First-principles data

crystal; symmetry; method; remark; GeSi4–SnSi4 mixing energy (C2 endmembers as reference) [meV per atom]
triclinic ordered Sn0.1Ge0.1Si0.8; P1; r2SCAN; doubtful: it includes the strain energy of another functional's geometry; 4.575